At the HSE06 hybrid DFT level, the (311) surface plane of cubic Au (gold) (Im-3m, No. 229) (9.3 Å film) (remark: doubtful: it includes the strain energy of another functional's geometry) shows a γ_surf of 0.92 J/m^2. Experiment gives Au (Fm-3m) a mean surface energy of 1.4 J/m² (solid-vapor).

According to MACE-MPA-0 (machine-learned potential), the (100) surface of LaAgO (P4/nmm) (8.0 Å film) has a γ_surf of 0.65 J/m^2.

According to PBEsol+SOC, the (100) surface plane of tetragonal CoPd3 (I4/mmm, No. 139) (3.8 Å film) has a γ_surf of 1.94 J/m^2.

At the SevenNet-l3i5 (machine-learned potential) level, the (010) surface of La3Pd3Ge (Imm2) (6.5 Å film) shows a γ_surf of 0.77 J/m^2.

According to DFT (PBEsol), the (100) surface plane of orthorhombic Yb3Co (Pnma, No. 62) (3.6 Å film) has a γ_surf of 0.87 J/m^2.

According to MACE-MPA-0 (machine-learned potential), the (101) surface plane of tetragonal CrPt (P4/mmm, No. 123) (6.5 Å film) (remark: not the ground state) has a γ_surf of 1.67 J/m^2.

At the HSE06 hybrid DFT level, the (010) surface plane of orthorhombic iridium monosilicide (6.5 Å film) (remark: doubtful: it includes the strain energy of another functional's geometry) shows a γ_surf of 2.09 J/m^2.

According to DFT (PBEsol), the (10-10) surface plane of rhombohedral In5Bi (R32, No. 155) (9.9 Å film) (remark: doubtful: the cells may differ in a second way, such as a distortion that only some of them made, so their differences needn't come from the stated change) has a γ_surf of 0.42 J/m^2.